DFT results

DD-PBE0 on HSE06 geometries predicts that an interstitial Mn atom (Mn_i) in germanium (at the measured lattice, charge +1, spin 2, about C3v symmetry, nucleus: Ge with 4 Ge at 2.43 to 2.53 Å and 1 Mn at 2.88 Å, 2.88 Å from the atom with the most spin, mean of 3 alike) has a Voronoi spin population of the atom of -0.014 electrons.

HSE06 gives the C-Zr pair (C_O–Zr_Hf) in baddeleyite-type hafnium oxide (charge -1, spin 1/2, on the O site with 4 Hf at a mean 2.20 Å, about C1 symmetry, nucleus: Hf with 6 O at 2.08 to 2.24 Å and 1 C at 2.21 Å, 2.21 Å from the atom with the most spin) (remark: this charge is never the stable one) a Voronoi spin population of the atom of -0.002 electrons, a s contribution to the site's PAW-sphere spin magnetisation of -0.001 electrons, a net p-electron spin within the atom's projector augmented-wave sphere of -0.001 electrons and a Nd↑ − Nd↓ in the atom's PAW sphere of -0.004 electrons.

HSE06 gives Fe on Al's site in wurtzite AlN [P63mc] (charge +1, spin 2, about C3v symmetry, nucleus: Al with 4 N at 1.87 to 1.90 Å, 3.14 Å from the atom with the most spin, mean of 6 alike) a Voronoi spin population of the atom of 0.012 electrons, a s contribution to the site's PAW-sphere spin magnetisation of 0.002 electrons, a net p-electron spin within the atom's projector augmented-wave sphere of 0.004 electrons and a Nd↑ − Nd↓ in the atom's PAW sphere of 0.003 electrons.

r2SCAN on HSE06 geometries gives a Ge-vacancy complex (Ge_C–V_C) in cubic diamond (carbon) (charge 0, spin 1, about D3d symmetry, nucleus: C with 4 C at 1.53 to 1.55 Å, 2.44 Å from the atom with the most spin, mean of 12 alike) a Voronoi spin population of the atom of 0.018 electrons.